Calculated properties

OH/H-terminated Ge(100)-(2×1) (one of each per dimer, all OH on the same side of the dimer row), band of the Ge-O stretch of OH bonded to Ge (2 modes per cell) at the reacting site after the step O-H* + SiMe3(NMe2) → O-SiMe3* + HNMe2, slab model with a cell area of 1.3 nm²
functional: DFT (PBEsol)
remark: the product may have lower forms
intensity-weighted average harmonic wavenumber: 642 cm^-1

α-aluminum oxide, nearest-neighbor Mg_Al–H_i pair, charge 0, C1 symmetry, local vibrational mode: the 3rd highest of 3, a bend or wag of H across its bond to O
functional: HSE06 at r²SCAN's lattice
mode frequency (harmonic): 1035 cm^-1

hydroxylated bixbyite In2O3(111), with 3.4 bridging OH per nm², band of the antisymmetric deformation of CH3 bonded to Si (6 modes per cell) at the reacting site after the step O-H* + SiMe3(NMe2) → O-SiMe3* + HNMe2, 1.8 nm² cell
functional: r²SCAN+rVV10
remark: such values missed their lab check in r2SCAN+rVV10; noisy force constants; the product may have lower forms
intensity-weighted average harmonic wavenumber: 1451 cm^-1
harmonic frequency of the deuterated isotopologue (D replacing H): 1047 cm^-1

Si(110), with one H on each top Si atom, band of the symmetric Hf-Cl stretch of Cl bonded to Hf (one mode per cell) at the reacting site after the step Si-H* + HfCl4 → Si-HfCl3* + HCl, 1.3 nm² cell
functional: r²SCAN+rVV10
remark: the product may have lower forms
harmonic normal-mode frequency: 383 cm^-1

β-Si3N4(0001) with 6.0 NH2/nm² and 6.0 NH/nm², band of the rock of NH2 bonded to Si (3 modes per cell) at the reacting site before the step N-H* + HfCp(NMe2)3 → N-Hf(C5H5)(NMe2)2* + HNMe2, slab model with a cell area of 1.5 nm²
functional: r²SCAN+rVV10
remark: such values missed their lab check in r2SCAN+rVV10
intensity-weighted average harmonic wavenumber: 875 cm^-1
harmonic frequency of the deuterated isotopologue (D replacing H): 694 cm^-1

gallium(III) nitride, nearest-neighbor B_Ga–Vac_Ga pair, charge -3, C1 symmetry, local vibrational mode: the 2nd highest of 6 found about its light atoms, in a phonon gap
functional: HSE06 at r²SCAN's lattice
remark: its lab check passed, but had no case like this; the defect has a further local mode, which wasn't calculated; further local modes may be missing
mode frequency (harmonic): 493 cm^-1

OH-terminated α-cristobalite SiO2(101) with 4.9 single Si-OH groups per nm², band of the antisymmetric deformation of CH3 bonded to N (mixed with the umbrella of CH3 bonded to N; 8 modes per cell) at the reacting site after the step O-H* + SiMe2(NMe2)2 → O-SiMe(NMe2)2* + CH4, slab model with a cell area of 1.6 nm²
functional: r²SCAN+rVV10
remark: such values missed their lab check in r2SCAN+rVV10; the product may have lower forms
intensity-weighted average harmonic wavenumber: 1494 cm^-1
harmonic frequency of the deuterated isotopologue (D replacing H): 1072 cm^-1

gaseous SiH2Br, name: bromosilyl radical
functional: ωB97X-D3(BJ)
harmonic frequency 1 of 6 (lowest to highest): 444 cm^-1
harmonic frequency 2 of 6 (lowest to highest): 631 cm^-1
harmonic frequency 3 of 6 (lowest to highest): 716 cm^-1
harmonic frequency 4 of 6 (lowest to highest): 926 cm^-1
harmonic frequency 5 of 6 (lowest to highest): 2219 cm^-1
harmonic frequency 6 of 6 (lowest to highest): 2251 cm^-1

m-hafnia, nearest-neighbor C_O–Si_Hf pair, charge +4, at a 3-fold site of O, C1 symmetry, local vibrational mode: the 3rd highest of 3
functional: HSE06 at r²SCAN's lattice
remark: its lab check passed, but had no case like this; may lie within the host's longitudinal optical band
mode frequency (harmonic): 878 cm^-1

AlN(10-10), with one NH2 on each top Al and one H on each top N, band of the wag of NH2 bonded to Al and Hf (mixed with the twist of NH2 bonded to Al and Hf; one mode per cell) at the reacting site after the step N-H* + HfCl4 → N-HfCl3* + HCl, 0.9 nm² cell
functional: r²SCAN+rVV10
remark: noisy force constants; the product may have lower forms
harmonic normal-mode frequency: 879 cm^-1

2H-molybdenum disulphide in P63/mmc, nearest-neighbor O_S–Ta_Mo pair, 2H polytype, at the measured lattice, charge -1, Cs symmetry, local vibrational mode: the highest of 3
functional: hybrid DFT (HSE06)
mode frequency (harmonic): 562 cm^-1

4H-SiC in P63mc, interstitial H next to interstitial H, 4H polytype, charge 0, C3v symmetry, local vibrational mode: the highest of 3, mainly a stretch of H-H
functional: PBEsol at r²SCAN's lattice
mode frequency (harmonic): 3769 cm^-1

zircon-type hafnium orthosilicate, nearest-neighbor P_Si–Vac_Hf pair, charge -1, C1 symmetry, local vibrational mode: the highest of 2 found about its light atoms, mainly a stretch of O-P
functional: DFT (r2SCAN)
remark: its lab check passed, but had no case like this; further local modes may be missing; may lie within the host's longitudinal optical band
mode frequency (harmonic): 1180 cm^-1
ω_harm (¹⁶O→¹⁸O, one O at 1.50 Å from defect P): 1157 cm^-1

zinc-blende SiGe, C_i, an ordered alloy, charge +1, C2v symmetry, local vibrational mode: the 3rd highest of 4, mostly of atoms other than the defect's C
functional: DFT (r2SCAN)
mode frequency (harmonic): 429 cm^-1
harmonic vibrational frequency (64-site supercell, single k-point): 436 cm^-1

β-gallium(III) oxide in C2/m, nearest-neighbor Fe_Ga–H_i pair, charge +1, at a 6-fold site of Ga, Cs symmetry, local vibrational mode: the 2nd highest of 3, a bend or wag of H across its bond to O
functional: HSE06 at r²SCAN's lattice
mode frequency (harmonic): 1419 cm^-1

clean Ru(0001), band of the bend of OH bonded to three Ru (2 modes per cell) at the reacting site after the step H2O → OH* + H* (H2O dissociates at a bond to H), slab model with a cell area of 1.0 nm²
functional: rev-vdW-DF2
remark: such values missed their lab check in r2SCAN+rVV10; the product may have lower forms
intensity-weighted average harmonic wavenumber: 464 cm^-1